First-principles data

According to r2SCAN+rVV10, a P4mm BaTiO3(001) ferroelectric capacitor with RuO2-terminated SrRuO3(001) top and bottom electrodes in short circuit (17 cation planes thick, ending in BaO, cubic perovskite SrRuO3 strained to fit the film, abrupt single-domain model, at the interface that the polarization points toward) (remark: not checked against measurements) has a density of atomic contacts across the interface between film-side Ba and electrode-side Ru of 25.4 per nm², a closest Ba(film)···Ru(electrode) contact of 3.42 Å, a mean contact distance d(Ba_film–Ru_electrode) of 3.42 Å, a density of atomic contacts across the interface between film-side Ba and electrode-side Sr of 6.4 per nm², a closest Ba(film)···Sr(electrode) contact of 3.93 Å and a mean contact distance d(Ba_film–Sr_electrode) of 3.93 Å.